{"formula": "gallium antimonide (GaSb)", "sg": "F-43m", "case": "uniaxial tension along [100] superimposed on a constant hydrostatic tensile stress of 2 GPa, other stress components relaxed, stress and strain relative to the hydrostatic state", "xc": "r2SCAN", "separation of the gallium–antimony neighbours most extended by the load at 12.5% applied tensile strain [angstrom]": 2.771, "separation of the gallium–antimony neighbours most extended by the load at 15% applied tensile strain [angstrom]": 2.791, "separation of the gallium–antimony neighbours most extended by the load at 17.5% applied tensile strain [angstrom]": 2.812, "separation of the gallium–antimony neighbours most extended by the load at 20% applied tensile strain [angstrom]": 2.835, "separation of the gallium–antimony neighbours most extended by the load at 22.5% applied tensile strain [angstrom]": 2.856, "separation of the gallium–antimony neighbours most extended by the load at 25% applied tensile strain [angstrom]": 2.877}